Simulation summary

| compound | theory | remark | result | observed |
|---|---|---|---|---|
| Ba(110) coating on Al-terminated LiAlO₂(101) (γ-LiAlO2 type) | r2SCAN+rVV10 with HSE06 band edges | - | electron Schottky barrier 2.36 eV | - |
| tetragonal YSi₂(101) on top of orthorhombic Tl₂BeF₄(001) | r2SCAN+rVV10 with HSE06 band edges | this method failed a lab check: a barrier's change between two metals on one substrate | electron Schottky barrier 1.22 eV; hole Schottky barrier 3.84 eV | - |
| hexagonal Ni₃N(0001) on top of rhombohedral NaHoS₂(0001) | r2SCAN+rVV10 with HSE06 band edges | this method failed a lab check: a barrier's change between two metals on one substrate; 4f levels left out | electron Schottky barrier 2.79 eV; hole Schottky barrier 0.325 eV | - |
| fcc Pt(111) on top of monoclinic LaVO₄(001) | r2SCAN+rVV10 with HSE06 band edges | this method failed a lab check: a barrier's change between two metals on one substrate | electron Schottky barrier 1.60 eV; hole Schottky barrier 3.51 eV | - |
| I4/mmm TiAl3(101) on P42/mnm ZnSb2O6(100) | r2SCAN+rVV10 with HSE06 band edges | this method failed a lab check: a barrier's change between two metals on one substrate | electron Schottky barrier -0.631 eV; hole Schottky barrier 3.44 eV | - |
| cubic Ca(111) on top of cubic C(111), lattice match 2 | r2SCAN+rVV10 with HSE06 band edges | this method failed a lab check: a barrier's change between two metals on one substrate | electron Schottky barrier 3.89 eV; hole Schottky barrier 1.42 eV | - |
| ZrSi2-type HfGe₂(010) on top of tetragonal WO₃(001) | r2SCAN+rVV10 with HSE06 band edges | this method failed a lab check: a barrier's change between two metals on one substrate | electron Schottky barrier -0.920 eV; hole Schottky barrier 2.58 eV | - |
| Sb(01-12)–single-layer GaS interface | r2SCAN+rVV10 with HSE06 band edges | this method failed a lab check: a barrier's change between two contacts, against spectra | electron Schottky barrier 0.758 eV; hole Schottky barrier 2.52 eV | - |
| R-3m Y2C(10-14) on F-43m GaSb(110) | r2SCAN+rVV10 with HSE06 band edges | this method failed a lab check: a barrier's change between two metals on one substrate | electron Schottky barrier 0.268 eV; hole Schottky barrier 0.347 eV | - |
| B2 HoRh(100) on top of rhombohedral GeTe(11-20) | r2SCAN+rVV10 with HSE06 band edges | this method failed a lab check: a barrier's change between two metals on one substrate; 4f levels left out | electron Schottky barrier 0.472 eV | - |
| fcc Au(100) on top of tetragonal BaHfN₂(001) | r2SCAN+rVV10 with HSE06 band edges | this method failed a lab check: a barrier's change between two metals on one substrate | electron Schottky barrier 1.80 eV; hole Schottky barrier 0.343 eV | - |
| fcc Cu(111) on top of cubic CdSe(111)A, lattice match 3 | r2SCAN+rVV10 with HSE06 band edges | this method failed a lab check: a barrier's change between two metals on one substrate | electron Schottky barrier 0.481 eV; hole Schottky barrier 0.910 eV | Cu on CdSe: Schottky barrier for electrons 0.33 eV (300 K) |
| cubic Ir(100) on top of pyrite-type RuSe₂(100) | r2SCAN+rVV10 with HSE06 band edges | this method failed a lab check: a barrier's change between two metals on one substrate | electron Schottky barrier -0.0792 eV; hole Schottky barrier 1.31 eV | - |
| fcc Au(110) on top of cation-ordered rock-salt Li₃NbO₄(100), lattice match 3 | r2SCAN+rVV10 with HSE06 band edges | this method failed a lab check: a barrier's change between two metals on one substrate | electron Schottky barrier 2.26 eV; hole Schottky barrier 3.23 eV | - |
| NiAs-type RhTe(10-11) on top of orthorhombic SrZnO₂(001) | r2SCAN+rVV10 with HSE06 band edges | this method failed a lab check: a barrier's change between two metals on one substrate | electron Schottky barrier 1.03 eV; hole Schottky barrier 2.82 eV | - |
| Sn/AlAs(001) interface | r2SCAN with HSE06 band edges | this method failed a lab check: a barrier's change between two contacts on one III–V crystal; this method failed a lab check: a barrier's change between two nitrides or other such compounds on Si or Ge | electron Schottky barrier 0.696 eV; hole Schottky barrier 1.30 eV | - |
| hexagonal Co(0001) on top of tetragonal PrOI(001), lattice match 2 | r2SCAN+rVV10 with HSE06 band edges | this method failed a lab check: a barrier's change between two metals on one substrate; 4f levels left out | electron Schottky barrier 1.30 eV; hole Schottky barrier 3.02 eV | - |
| P63/mmc C(0001) on Fm-3m MgO(100), fit 2 | r2SCAN+rVV10 with HSE06 band edges | this method failed a lab check: a barrier's change between two metals on one substrate | electron Schottky barrier 4.74 eV; hole Schottky barrier 1.95 eV | - |
| bcc Ta(110) on top of perovskite YScO₃(001) | r2SCAN+rVV10 with HSE06 band edges | this method failed a lab check: a barrier's change between two metals on one substrate | electron Schottky barrier 2.53 eV; hole Schottky barrier 3.77 eV | - |
| trigonal Sc₂C(0001) on top of rhombohedral Ga₃PO₇(11-20), lattice match 2 | r2SCAN+rVV10 with HSE06 band edges | this method failed a lab check: a barrier's change between two metals on one substrate | electron Schottky barrier 0.505 eV; hole Schottky barrier 4.96 eV | - |
| C49 ZrSi₂(001) on top of rhombohedral ZnPtF₆(01-12) | r2SCAN+rVV10 with HSE06 band edges | this method failed a lab check: a barrier's change between two metals on one substrate | electron Schottky barrier 1.67 eV; hole Schottky barrier 2.60 eV | - |
| cubic YSe(100) on top of tetragonal Cu₂S(101) | r2SCAN+rVV10 with HSE06 band edges | this method failed a lab check: a barrier's change between two metals on one substrate | electron Schottky barrier 0.136 eV; hole Schottky barrier 1.18 eV | - |
| Bi(0001)–single-layer GaSe interface | r2SCAN+rVV10 with HSE06 band edges | this method failed a lab check: a barrier's change between two contacts, against spectra | electron Schottky barrier 0.667 eV; hole Schottky barrier 2.32 eV | - |
| L21 Co₂MnAl(110) on top of spinel ZnCr₂O₄(110) | r2SCAN+rVV10 with HSE06 band edges | this method failed a lab check: a barrier's change between two metals on one substrate | electron Schottky barrier 2.14 eV; hole Schottky barrier 2.11 eV | - |
| Au(001) coating on TeO₂(100) (paratellurite type) | r2SCAN+rVV10 with HSE06 band edges | - | electron Schottky barrier 2.05 eV | - |
| P63/mmc Mg(0001) on I-42d AgInS2(101), fit 4 | r2SCAN+rVV10 with HSE06 band edges | this method failed a lab check: a barrier's change between two metals on one substrate | electron Schottky barrier -0.168 eV; hole Schottky barrier 1.62 eV | - |
| monoclinic TaSe₃(001) on top of ilmenite-type CaSnO₃(0001) | r2SCAN+rVV10 with HSE06 band edges | this method failed a lab check: a barrier's change between two metals on one substrate | electron Schottky barrier 3.84 eV; hole Schottky barrier 0.968 eV | - |
| cubic LuMg(110) on top of cubic RuSi(110) | r2SCAN+rVV10 with HSE06 band edges | this method failed a lab check: a barrier's change between two metals on one substrate | electron Schottky barrier 0.452 eV; hole Schottky barrier 0.244 eV | - |
| tetragonal TiAlN₂(001) [rock salt (100)] on top of α-BiNbO₄(010) | r2SCAN+rVV10 with HSE06 band edges | this method failed a lab check: a barrier's change between two metals on one substrate | electron Schottky barrier 0.173 eV; hole Schottky barrier 3.97 eV | - |
| hexagonal WC(10-11) on top of trigonal MgO₂H₂(0001) | r2SCAN+rVV10 with HSE06 band edges | this method failed a lab check: a barrier's change between two metals on one substrate | electron Schottky barrier 1.83 eV; hole Schottky barrier 4.72 eV | - |
| Sb(01-12)–single-layer PtS₂ interface | r2SCAN+rVV10 with HSE06 band edges | this method failed a lab check: a barrier's change between two contacts, against spectra | electron Schottky barrier 0.625 eV; hole Schottky barrier 2.03 eV | - |
| rock-salt NdTe(100) on top of ferroelectric orthorhombic ZrO₂(100) | r2SCAN+rVV10 with HSE06 band edges | this method failed a lab check: a barrier's change between two metals on one substrate; 4f levels left out | electron Schottky barrier 0.852 eV; hole Schottky barrier 4.65 eV | - |